formula; space group; case; functional; remark; result; observed
Ag₂Cu₃NiSn₂; Pm, #6; neutral missing Ag atom (v_Ag) (next to 2 Ag, 4 Cu, 2 Ni and 4 Sn), 32 atoms per supercell; r²SCAN+rVV10; -; mean density of states in a window of roughly ±0.4 eV centred on EF 0.372 states/eV per atom; -
MgLaAg; P31m, #157; Pt dopant on an Ag site (Pt_Ag) (next to 3 La and 6 Mg), 1 in every 9 substituted; r2SCAN; -; mean density of states in a window of roughly ±0.4 eV centred on EF 0.903 states/eV per atom; -
Ag₄ZnCdAl₂Te₈; C2, #5; -; rMS-RPBEl; -; mean density of states in a window of roughly ±0.4 eV centred on EF 0.512 states/eV per atom; -
Ca9Bi3N2; P-3m1; -; SCAN+rVV10; -; mean density of states in a window of roughly ±0.4 eV centred on EF 0.340 states/eV per atom; -
Ba₂MgAu₆Si; R3̄m, #166; In dopant on an Au site (In_Au), 1 in every 18 substituted; PBEsol; -; mean density of states in a window of roughly ±0.4 eV centred on EF 0.429 states/eV per atom; -
B2 PdCu; Pm3̄m, #221; Al dopant on a Cu site (Al_Cu), 1 in every 16 substituted; HSE06; -; mean density of states in a window of roughly ±0.4 eV centred on EF 0.220 states/eV per atom; -
Pt₄Ag; R3̄m, #166; neutral missing Pt atom (v_Pt) (next to 3 Ag and 9 Pt), 35 atoms per supercell; r2SCAN; -; mean density of states in a window of roughly ±0.4 eV centred on EF 1.124 states/eV per atom; -
Sn3Ge5; P-4m2; neutral Ge vacancy (next to 4 Ge), 32-atom cell; PBEsol; -; mean density of states in a window of roughly ±0.4 eV centred on EF 0.270 states/eV per atom; -
Ca₃PdGa₃Ge₂; P31m, #157; -; r2SCAN; -; mean density of states in a window of roughly ±0.4 eV centred on EF 0.306 states/eV per atom; -
Mg₄Pd₃; R3̄, #148; neutral missing Mg atom (v_Mg) (next to 2 Mg and 6 Pd), 28 atoms per supercell; r2SCAN; -; mean density of states in a window of roughly ±0.4 eV centred on EF 0.375 states/eV per atom; -
RuPtO₄; P2₁/c, #14; -; optB88-vdW; -; mean density of states in a window of roughly ±0.4 eV centred on EF 0.488 states/eV per atom; -
LaAg₂Zn; R3̄m, #166; neutral antisite Zn on the La sublattice (Zn_La), 32 atoms per supercell; vdW-DF-cx; -; mean density of states in a window of roughly ±0.4 eV centred on EF 0.590 states/eV per atom; -
CaNiAgGe; P4/nmm, #129; -; PBEsol; -; mean density of states in a window of roughly ±0.4 eV centred on EF 0.598 states/eV per atom; -
Ni₅Cu₃In₄; P3m1, #156; Pt dopant on a Cu site (Pt_Cu) (next to 5 In and 9 Ni), 1 in every 9 substituted; HSEsol; -; mean density of states in a window of roughly ±0.4 eV centred on EF 0.371 states/eV per atom; -
NbMo₃Se₄Te₄; P3m1, #156; In dopant on a Mo site (In_Mo) (next to 6 Se), 1 in every 9 substituted; HSE06; -; mean density of states in a window of roughly ±0.4 eV centred on EF 0.376 states/eV per atom; -
ZrTiTe₄; P2/m, #10; Li dopant on a Ti site (Li_Ti), 1 in every 4 substituted; v2-sregTM; -; mean density of states in a window of roughly ±0.4 eV centred on EF 0.414 states/eV per atom; -
Nb₃AsTe₃; P6₃/m, #176; Se dopant on a Te site (Se_Te), 1 in every 18 substituted; r2SCAN; -; mean density of states in a window of roughly ±0.4 eV centred on EF 0.411 states/eV per atom; -
AlTaSe₂S₂; P1̄, #2; -; r²SCAN+D3(BJ); -; mean density of states in a window of roughly ±0.4 eV centred on EF 0.135 states/eV per atom; -
diplatinum silicide; I4/mmm, #139; Sb dopant on a Pt site (Sb_Pt), 6.25% Sb substitution; PBEsol; -; mean density of states in a window of roughly ±0.4 eV centred on EF 0.373 states/eV per atom; -
Ti₅Zn₂Al; I4/mmm, #139; Nb dopant on a Ti site (Nb_Ti) (next to 4 Al and 8 Ti), 1 in every 20 substituted; PBEsol; doubtful: it relaxed to a cell whose proportions differ from the given one's by over 8%; mean density of states in a window of roughly ±0.4 eV centred on EF 1.010 states/eV per atom; -
In₄AlAs₃Sb₂; R3m, #160; Bi dopant on a Sb site (Bi_Sb) (next to 4 In), 1 in every 8 substituted; vdW-DF3-opt2; -; mean density of states in a window of roughly ±0.4 eV centred on EF 0.068 states/eV per atom; -
La₂Pt₄AuSn₃; P4̄m2, #115; neutral missing Pt atom (v_Pt) (site 1 of 3), 30 atoms per supercell; HSE06; -; mean density of states in a window of roughly ±0.4 eV centred on EF 0.458 states/eV per atom; -
L10 VIr; P4/mmm; Ge substituting for Ir, 1 in 16; r2SCAN; -; mean density of states in a window of roughly ±0.4 eV centred on EF 0.913 states/eV per atom; -
YRhBC; P4/nmm, #129; neutral missing Rh atom (v_Rh), 32 atoms per supercell; optB86b-vdW; -; mean density of states in a window of roughly ±0.4 eV centred on EF 0.383 states/eV per atom; -
Ba2Nb5O9; P4/mmm; N substituting for O (site 4 of 4), 1 in 18; HISS; -; mean density of states in a window of roughly ±0.4 eV centred on EF 0.100 states/eV per atom; -
IrCu2Al4; Cmmm; -; HSEsol; -; mean density of states in a window of roughly ±0.4 eV centred on EF 0.177 states/eV per atom; -
Zr₂WMoC₄; P2/m, #10; neutral antisite W on the Mo sublattice (W_Mo), 32 atoms per supercell; PBEsol; -; mean density of states in a window of roughly ±0.4 eV centred on EF 0.304 states/eV per atom; -
karelianite (divanadium trioxide); -; -; PBEsol; -; "mean density of states in a window of roughly ±0.4 eV centred on EF 0.513 states/eV per atom; spin polarisation in the vicinity of the Fermi level 22.55 %; highest spin magnetic moment among all atomic sites 0.866 Bohr magnetons"; ordered moment 1.2 μB (for V)
NaCl-type indium monoarsenide; -; -; HISS; -; mean density of states in a window of roughly ±0.4 eV centred on EF 0.452 states/eV per atom; -
Ba₃Ga₂; P4/mbm, #127; neutral missing Ba atom (v_Ba) (15-fold site), 40 atoms per supercell; r²SCAN+SOC; -; mean density of states in a window of roughly ±0.4 eV centred on EF 1.105 states/eV per atom; -
La6Ir2PtNi; R3; Au substituting for Pt, 1 in 4; r²SCAN+SOC; -; mean density of states in a window of roughly ±0.4 eV centred on EF 0.779 states/eV per atom; -
Ba₂AuCu₃As₄; P4̄m2, #115; neutral missing As atom (v_As) (site 2 of 3), 40 atoms per supercell; r²SCAN-L; -; mean density of states in a window of roughly ±0.4 eV centred on EF 0.384 states/eV per atom; -